aluminum nitride, Ge(N) defect, charge +1, spin 1, about Cs symmetry, nucleus: Al with 3 N at 1.84 to 1.87 Å and 1 Ge at 2.32 Å, 2.32 Å from the atom with the most spin, mean of 2 alike
functional: DD-PBE0 on HSE06 geometries
²⁷Al quadrupolar coupling constant: 10.3 MHz
Voronoi spin population of the atom: 0.124 electrons

alpha-aluminum oxide, In(Al) defect, charge +1, spin 1/2, about C1 symmetry, nucleus: Al with 6 O at 1.85 to 1.97 Å, 3.33 Å from the atom with the most spin
functional: HSE
remark: the sign means little, as η is near 1
²⁷Al quadrupolar coupling constant: -2.26 MHz
asymmetry parameter of the electric-field-gradient (EFG) tensor: 0.98